Computed values

ordered GaP₀.₂As₀.₈ [Cm], neutral gallium monovacancy (VGa) (site 2 of 5), 30-atom supercell, referenced to the pure elements / r2SCAN+D3(BJ) (remark: doubtful: it includes the strain energy of another functional's geometry) / E_form 3.72 eV
Bi₃Sb₃Se₄S₂ [P3m1], neutral selenium monovacancy (VSe) (site 1 of 4), 36-atom supercell, referenced to the pure elements / PET-OMat-S (machine-learned potential) (remark: doubtful: it includes the strain energy of another functional's geometry) / E_form 1.52 eV
δ-MoN [P6₃mc], neutral molybdenum monovacancy (VMo) (site 1 of 2), 32-site supercell, μ_N at the N-rich limit / r2SCAN (remark: doubtful: it includes the strain energy of another functional's geometry) / E_form 0.15 eV
PbGeCSi [R3m], neutral silicon monovacancy (VSi), 28-atom supercell, referenced to the pure elements / PBE / E_form 0.90 eV
hexagonal close-packed Re, neutral interstitial rhenium (Reᵢ), 36-atom supercell, referenced to the pure elements / PBEsol (remark: doubtful: the cell's symmetry or starting geometry may have kept it from a lower structure) / E_form 9.71 eV
Cs₂RbAgF₆ [Fm3̄m], neutral antisite cesium on the rubidium sublattice (CsRb), 40-atom supercell, referenced to the pure elements / r2SCAN (remark: doubtful: it includes the strain energy of another functional's geometry) / E_form 0.34 eV
Sn₂Si₅Ge₇ [Imm2], neutral hydrogen at an interstitial site (Hᵢ), 28-atom supercell, referenced to the pure elements / optB86b-vdW (remark: doubtful: it includes the strain energy of another functional's geometry) / E_form 1.20 eV
YSc₂Al₂N₅ [C2/m], neutral hydrogen at an interstitial site (Hᵢ), 30-atom supercell, referenced to the pure elements / r2SCAN (remark: doubtful: it includes the strain energy of another functional's geometry) / E_form 2.37 eV
ordered Ga₀.₇₅Al₀.₂₅As [Amm2], neutral antisite arsenic on the gallium sublattice (AsGa) (site 2 of 2), 32-atom supercell, referenced to the pure elements / SevenNet-0 (machine-learned potential) / E_form 1.34 eV
Zn₃TeO₆ [R3], neutral zinc monovacancy (VZn) (site 3 of 3), 40-atom supercell, referenced to the pure elements / r2SCAN+D3(BJ)-ATM / E_form 6.18 eV
Zn₂Ga₃AlO₈ [R3̄m], neutral oxygen monovacancy (VO) (next to 1 Al, 2 Ga and 1 Zn), 28-atom supercell, referenced to the pure elements / PBEsol+D3(BJ) (remark: doubtful: it includes the strain energy of another functional's geometry) / E_form 5.53 eV
Ge₃N₄ [I4̄3d], neutral interstitial nitrogen (Nᵢ), 28-site supercell, μ_Ge at the Ge-rich limit / PBEsol / E_form 4.19 eV
Ge11Si [P3m1], neutral Ge vacancy (site 6 of 11), 48-atom cell, Si-rich / PBE / E_form 2.88 eV
AgCuIn₄ [I422], neutral silver monovacancy (VAg), 24-atom supercell, referenced to the pure elements / r2SCAN+SOC (remark: doubtful: it includes the strain energy of another functional's geometry) / E_form 0.29 eV
Sr₂TiRuO₆ [P4/mmm], neutral oxygen monovacancy (VO) (next to 2 Ru), 30-atom supercell, referenced to the pure elements / MACE-MPA-0 (machine-learned potential) / E_form 3.38 eV
Ti₂CuAl [Pmmm], neutral antisite titanium on the aluminum sublattice (TiAl), 32-atom supercell, referenced to the pure elements / PET-MAD-S 1.6 (machine-learned potential) / E_form 1.38 eV
TaWMo₂N₄ [P3m1], neutral antisite molybdenum on the tungsten sublattice (MoW), 32-atom supercell, referenced to the pure elements / PBE (remark: doubtful: it includes the strain energy of another functional's geometry) / E_form -0.60 eV
MnMoO₄ [P2/c], neutral lithium at an interstitial site (Liᵢ), 24-atom supercell, referenced to the pure elements / r2SCAN+rVV10 (remark: not the ground state; doubtful: it includes the strain energy of another functional's geometry) / E_form -1.73 eV
In₂Al₃AsSb₄ [Cm], neutral antimony monovacancy (VSb) (site 2 of 4), 30-atom supercell, referenced to the pure elements / PBEsol+D3 (remark: doubtful: it includes the strain energy of another functional's geometry) / E_form 3.35 eV
skutterudite NiP₃, neutral nickel monovacancy (VNi), 32-site supercell, μ_Ni at the Ni-rich limit / PBEsol / E_form 2.89 eV
In₃GaAl₂As₆ [P3m1], neutral aluminum monovacancy (VAl) (site 2 of 2), 36-atom supercell, referenced to the pure elements / SevenNet-l3i5 (machine-learned potential) / E_form 2.61 eV
Zn2SSe [R3m], neutral Se vacancy, 28-atom cell, from the pure elements / PBEsol / E_form 3.10 eV
Sn₂Ge₅Si₅ [P1], neutral antisite tin on the silicon sublattice (SnSi) (site 1 of 5), 36-atom supercell, referenced to the pure elements / PBEsol / E_form -0.07 eV
SnGe₃Se₂Te₂ [P1], neutral fluorine at an interstitial site (Fᵢ), 32-atom supercell, referenced to the pure elements / PBEsol (remark: doubtful) / E_form -2.03 eV
antiperovskite Ti₃TlC, neutral thallium monovacancy (VTl), 35-atom supercell, referenced to the pure elements / PBE (remark: doubtful: it includes the strain energy of another functional's geometry) / E_form 3.00 eV
ordered Pd₂Ge₀.₅Si₀.₅ [P6̄], neutral silicon monovacancy (VSi) (site 1 of 2), 36-atom supercell, referenced to the pure elements / PBEsol / E_form 3.26 eV
ordered Sn₀.₂₅Ge₀.₁₂₅Si₀.₆₂₅ [Cmm2], neutral antisite silicon on the tin sublattice (SiSn), 32-atom supercell, referenced to the pure elements / PBEsol / E_form -0.25 eV
α-Ta, neutral oxygen at an interstitial site (Oᵢ), 32-atom supercell, referenced to the pure elements / MACE-MPA-0 (machine-learned potential) / E_form -2.72 eV
ZnTe [P6₃mc], neutral zinc monovacancy (VZn) (site 2 of 2), 32-site supercell, μ_Te at the Te-rich limit / PET-OMat-S+D3(BJ) (machine-learned potential) / E_form 1.17 eV
ordered MoS₀.₂₅Se₁.₇₅ [Pm], neutral interstitial molybdenum (Moᵢ), 24-atom supercell, referenced to the pure elements / r2SCAN+rVV10 (remark: doubtful: it includes the strain energy of another functional's geometry) / E_form 2.95 eV
SnSi4C3Ge2 [P3m1], neutral Sn-on-Si antisite (site 3 of 4), 30-atom cell, from the pure elements / PBEsol / E_form -0.01 eV
ordered Ga₀.₂Al₀.₈P [Cm], neutral copper at an interstitial site (Cuᵢ), 30-atom supercell, referenced to the pure elements / LDA (remark: doubtful: it includes the strain energy of another functional's geometry) / E_form 1.61 eV